Computed values

DFT (PBEsol) predicts that ScTaPd6 (Amm2) has a volume of 15.1 Å³/atom.
HSE06 hybrid DFT gives monoclinic Hf₂CoNiSi₂Ge₂ (Pm) (Pm order with 50% unlike pairs) (remark: doubtful: it includes the strain energy of another functional's geometry) an energy relative to the Pm order with 75% unlike pairs of 3.238 meV/atom.
optB88-vdW gives orthorhombic Ir₂PtNi (Cmcm) (remark: doubtful: it includes the strain energy of another functional's geometry) an energy of formation of 0.10 eV/atom.
r2SCAN meta-GGA gives orthorhombic RuF₂I₂ (Cmmm) a theoretical band gap of 0.63 eV.
GFN1-xTB (tight binding) gives trigonal ScBi₄Se₇ (P-3m1) a shear modulus (Hill average) of 13.75 GPa, a Young's modulus (Hill average) of 33.43 GPa, an elastic constant C11 of 63.60 GPa, an elastic constant C12 of 21.86 GPa, an elastic constant C13 of 7.63 GPa and an elastic constant C33 of 16.78 GPa.
DFT-LDA gives cubic YNiSb (F-43m) (-1.6% biaxial strain in the (001) plane) (remark: doubtful: the gap is so narrow that the bands may be inverted) a hole mass (harmonic mean over directions) of 0.271 m_e.
r2SCAN meta-GGA predicts that hexagonal Sc₃RuCoGa₄ (P-6) has a lattice constant a of 7.228 Å, a lattice constant c of 3.249 Å, a density of 6.481 g/cm³, a mean distance to the nearest neighbour of 2.612 Å, a shortest distance from Sc to its first shell of neighbours of 2.632 Å and a longest distance from Sc to its first shell of neighbours of 3.249 Å.
rev-vdW-DF2 predicts that trigonal manganese disulphide (P-3m1) (+3.6% biaxial strain in the (0001) plane) has an orbital moment of the most magnetic element of 0.002 μB, an energy relative to the unstrained cell of 16.57 meV/atom and a mean in-plane stress, positive in tension of 4.629 GPa.
r2SCAN meta-GGA gives Ce4CuIn3 (P4/mmm) an energy of formation of -0.32 eV/atom.
PET-OMat-S (machine-learned potential) gives trigonal Co₂Al₂Pb (P-3m1) an energy of formation of -0.04 eV/atom.
DFT (PBEsol) gives alpha-trilithium nitride (-1.2% biaxial strain in the (0001) plane) (remark: without LO-TO splitting) a top optical phonon of 682 cm-1.
r2SCAN meta-GGA gives orthorhombic ordered Si₀.₅Ge₀.₂₅Sn₀.₂₅ (Pmm2) (+4.5% biaxial strain in the (001) plane) a lowest optical phonon at the zone centre (negative if imaginary) of 88.57 cm⁻¹.
SOGGA predicts that trigonal Hf₃Ta₂SbN₆ (P3m1) has an energy of formation of -1.25 eV/atom.
MACE-MPA-0 (machine-learned potential) predicts that tetragonal MgLi₂TiS₄ (I-42m) has a shear modulus (Hill average) of 15.53 GPa, a Young's modulus (Hill average) of 40.76 GPa, an elastic constant C11 of 52.28 GPa, an elastic constant C12 of 33.96 GPa, an elastic constant C13 of 27.31 GPa and an elastic constant C33 of 45.85 GPa.
When unstrained TaCo2 (α, MgZn2 type, P63/mmc) is measured, a = 4.797, c = 7.827 Å (X-ray diffraction) and the density is 12.73 g/cm³ (X-ray density, X-ray diffraction). r2SCAN meta-GGA predicts that C14 TaCo₂ (-0.5% biaxial strain in the (0001) plane) has a lattice constant a of 4.688 Å, a lattice constant c of 7.735 Å, a density of 13.48 g/cm³, a mean distance to the nearest neighbour of 2.473 Å, a shortest distance from Co to its first shell of neighbours of 2.335 Å and a longest distance from Co to its first shell of neighbours of 2.363 Å.
AM05 gives tetragonal CrFe₅Al₄ (P4/mmm) (+2.25% uniaxial strain along [001]) a theoretical band gap of 0.00 eV.